First-principles data

Compound  Space group  Method  Remark  Result
Sc₂RhAu  #123  MACE-MPA-0 (machine-learned potential)  -  elastic constant C44 43.50 GPa; Poisson's ratio (Hill average) 0.331; longitudinal speed of sound in a polycrystal 4.135 km/s; transverse speed of sound in a polycrystal 2.078 km/s; elastic Debye temperature 263.6 K
PdNiCu₄  #123  SevenNet-l3i5 (machine-learned potential)  -  elastic constant C44 90.87 GPa; Poisson's ratio (Hill average) 0.383; longitudinal speed of sound in a polycrystal 4.739 km/s; transverse speed of sound in a polycrystal 2.062 km/s; elastic Debye temperature 300.6 K
ZrTiNi₂Ge₄  #99  MACE-MPA-0 (machine-learned potential)  -  elastic constant C44 84.06 GPa; Poisson's ratio (Hill average) 0.261; longitudinal speed of sound in a polycrystal 5.345 km/s; transverse speed of sound in a polycrystal 3.038 km/s; elastic Debye temperature 402.0 K
Mg₄S₂SeTe  #121  MACE-MPA-0 (machine-learned potential)  -  elastic constant C44 24.54 GPa; Poisson's ratio (Hill average) 0.338; longitudinal speed of sound in a polycrystal 4.988 km/s; transverse speed of sound in a polycrystal 2.465 km/s; elastic Debye temperature 275.1 K
Cd₂HgZnTe₄  #156  PET-MAD-S 1.6+D3(BJ) (machine-learned potential)  -  elastic constant C44 12.24 GPa; Poisson's ratio (Hill average) 0.349; longitudinal speed of sound in a polycrystal 3.117 km/s; transverse speed of sound in a polycrystal 1.502 km/s; elastic Debye temperature 156.9 K
BaSrF₂  #166  DFT-HSE06  -  elastic constant C44 17.62 GPa; Poisson's ratio (Hill average) 0.299; longitudinal speed of sound in a polycrystal 3.833 km/s; transverse speed of sound in a polycrystal 2.053 km/s; elastic Debye temperature 223.0 K
Al₂SeS  #160  PET-OMAD-S (machine-learned potential)  -  elastic constant C44 8.81 GPa; Poisson's ratio (Hill average) 0.191; longitudinal speed of sound in a polycrystal 3.529 km/s; transverse speed of sound in a polycrystal 2.181 km/s; elastic Debye temperature 266.0 K
Mo5PtAl2  P-4m2  SevenNet-0 (machine-learned potential)  -  elastic constant C44 42.52 GPa; Poisson's ratio (Hill average) 0.365; longitudinal speed of sound in a polycrystal 6.001 km/s; transverse speed of sound in a polycrystal 2.769 km/s; elastic Debye temperature 373.0 K
Mn₂FeZn  #123  PET-OMat-S (machine-learned potential)  doubtful: it relaxed to a cell whose proportions differ from the given one's by over 8%  elastic constant C44 110.3 GPa; Poisson's ratio (Hill average) 0.233; longitudinal speed of sound in a polycrystal 4.565 km/s; transverse speed of sound in a polycrystal 2.693 km/s; elastic Debye temperature 382.7 K
CaTe2  I4/mcm  PET-OMAD-S (machine-learned potential)  -  elastic constant C44 23.02 GPa; Poisson's ratio (Hill average) 0.242
ZrAu  P4/nmm  PET-OMAD-S (machine-learned potential)  -  elastic constant C44 75.86 GPa; Poisson's ratio (Hill average) 0.311; longitudinal speed of sound in a polycrystal 4.088 km/s; transverse speed of sound in a polycrystal 2.141 km/s; elastic Debye temperature 265.7 K
La2SSeH2  P-3m1  MACE-MPA-0+D3(BJ) (machine-learned potential)  -  elastic constant C44 54.39 GPa; Poisson's ratio (Hill average) 0.234; longitudinal speed of sound in a polycrystal 5.031 km/s; transverse speed of sound in a polycrystal 2.966 km/s; elastic Debye temperature 371.3 K
Mg₃Zn₂Se₅  #119  SevenNet-l3i5 (machine-learned potential)  -  elastic constant C44 23.53 GPa; Poisson's ratio (Hill average) 0.340; longitudinal speed of sound in a polycrystal 4.226 km/s; transverse speed of sound in a polycrystal 2.082 km/s; elastic Debye temperature 235.9 K
HgZn3SeTe3  P3m1  PET-OMat-S (machine-learned potential)  -  elastic constant C44 16.18 GPa; Poisson's ratio (Hill average) 0.310; longitudinal speed of sound in a polycrystal 3.296 km/s; transverse speed of sound in a polycrystal 1.730 km/s; elastic Debye temperature 185.8 K
MgScAuPt  #99  PET-MAD-S 1.6 (machine-learned potential)  -  elastic constant C44 49.03 GPa; Poisson's ratio (Hill average) 0.328; longitudinal speed of sound in a polycrystal 3.590 km/s; transverse speed of sound in a polycrystal 1.816 km/s; elastic Debye temperature 232.1 K
Sr2Sc2Si2O  I4/mmm  SevenNet-l3i5 (machine-learned potential)  -  elastic constant C44 27.13 GPa; Poisson's ratio (Hill average) 0.285; longitudinal speed of sound in a polycrystal 5.137 km/s; transverse speed of sound in a polycrystal 2.819 km/s; elastic Debye temperature 331.8 K